{"formula": "Fe2SiO3Se", "sg": "P2_1/c", "xc": "r2SCAN+rVV10", "density ρ [g/cm^3]": 4.21, "signed distance to the hull of all other phases (positive above) [meV atom⁻¹]": 96, "cohesive energy per atom [eV/atom]": 5.44}